First-principles data

crystal & method & remark & result \\
\hline
intergranular diffusion of hydrogen along the Σ5(210)[001] symmetrical tilt boundary of bcc tungsten & DFT (PBEsol) & the same calculation in r2SCAN missed its lab check & activation energy including any defect formation (along [001]) 0.21 eV; activation energy including any defect formation (along [1-20]) 0.80 eV; activation energy in the easiest direction minus the bulk's 0.01 eV; activation energy in the easiest direction minus the bulk's, plus the segregation energy -1.04 eV \\
Nb diffusion along the Σ17 (530)[001] symmetric tilt grain boundary in bcc Mo & RPBE & the same calculation in r2SCAN missed its lab check & activation energy including any defect formation (along [001]) 2.90 eV; activation energy including any defect formation (along [3-50]) 3.06 eV \\
Mn migration along the Σ5 (310)[001] symmetric tilt grain boundary in fcc Cu & DFT (r2SCAN) & this method missed its lab check & activation energy including any defect formation (along [001]) 1.42 eV; activation energy including any defect formation (along [1-30]) 1.59 eV; activation energy in the easiest direction minus the bulk's -0.47 eV; activation energy in the easiest direction minus the bulk's, plus the segregation energy -1.03 eV \\
Nb diffusion along the Σ11 (113)[1-10] symmetric tilt grain boundary in fcc Rh & DFT (r2SCAN) & this method missed its lab check & activation energy including any defect formation (along [1-10]) 2.31 eV; activation energy including any defect formation (along [33-2]) 3.27 eV; activation energy in the easiest direction minus the bulk's -1.36 eV; activation energy in the easiest direction minus the bulk's, plus the segregation energy -1.41 eV \\